Computed values

Formula, Symmetry, Functional, Result
Fr2PoS2, Cmc21, r2SCAN+rVV10, average atomic basin volume of francium from Bader analysis 41.4 Å^3; average atomic basin volume of polonium from Bader analysis 35.9 Å^3; average atomic basin volume of sulfur from Bader analysis 32.8 Å^3
NaTlIn2Br4, P2/m, r2SCAN+rVV10, average atomic basin volume of sodium from Bader analysis 10.4 Å^3; average atomic basin volume of thallium from Bader analysis 31.3 Å^3; average atomic basin volume of indium from Bader analysis 31.6 Å^3; average atomic basin volume of bromine from Bader analysis 40.3 Å^3
Pd2Pt3Ag, P-3m1, DFT (r2SCAN), average atomic basin volume of palladium from Bader analysis 14.2 Å^3; average atomic basin volume of platinum from Bader analysis 16.5 Å^3; average atomic basin volume of silver from Bader analysis 14.6 Å^3
BiSn3Se6, P21/m, r2SCAN+rVV10, average atomic basin volume of bismuth from Bader analysis 25.1 Å^3; average atomic basin volume of tin from Bader analysis 20.8 Å^3; average atomic basin volume of selenium from Bader analysis 31.3 Å^3